Calculated properties

ordered W$_{0.5}$Mo$_{0.5}$Te$_2$ (space group Pmma, #51); HSE06; calculated E$_g$ (direct) 1.274 eV
NiFe (space group P-6m2), (11-20) surface, 6.2 Å film; PBEsol; γ$_{surf}$ 2.62 J/m²
SbGaSe$_2$Te (space group R3m, #160), nanosheet, number of layers: 2; r2SCAN+D3(BJ); density of states at the Fermi level 0.145 states/eV per atom
Zr$_4$Al$_2$CN (space group P$\bar{3}$m1, #164), neutral zirconium on the aluminum site, pure-element reservoirs, 32-atom supercell; PBE (remark: doubtful: it includes the strain energy of another functional's geometry); formation energy E$_f$ 1.24 eV
ordered Mg$_{0.75}$Zn$_{0.25}$O (space group R$\bar{3}$m, #166), fluorine incorporated on the oxygen sublattice (next to 3 Mg and 3 Zn), 1 in every 16 substituted; PBEsol; lattice parameter a 3.009 Å; unit-cell edge length c 29.64 Å; mean distance between the dopant and its 6 nearest neighbours 2.239 Å; change in average atomic volume 2.561 %
SrCuNiAs2 (space group I-4m2), (100) surface, 6.2 Å film; LDA; average DOS within approximately ±0.2 eV of the Fermi level 0.559 states/eV per atom
ThSi (space group P63/mmc), neutral Si vacancy, 32-atom cell, Si-rich; PET-MAD-S 1.6 (machine-learned potential); formation energy E$_f$ 1.94 eV
InAlS3 (space group R3c), neutral Al interstitial, 30-atom cell, from the pure elements; r2SCAN; formation energy E$_f$ 1.92 eV
ordered AlP$_{0.4}$As$_{0.6}$(0 1 0) surface (space group Cm, #8), 5.9 Å thick film; revPBE+D3(BJ) (remark: doubtful: it includes the strain energy of another functional's geometry); γ$_{surf}$ 1.20 J/m²
Sc2MnSe4 (space group I41/amd), Sb substituting for Mn, 1 in 4; PBE; lattice parameter a 7.983 Å; unit-cell edge length c 11.15 Å; mean distance between the dopant and its 4 nearest neighbours 2.737 Å; change in average atomic volume 2.604 %
Zr$_4$Sc$_2$GaTe$_2$ (space group Amm2, #38); PBE (remark: doubtful: it includes the strain energy of another functional's geometry); formation energy -0.66 eV atom⁻¹
Ge$_2$CSi$_7$ (space group Cm, #8); r2SCAN; atomic volume 18.2 Å³/atom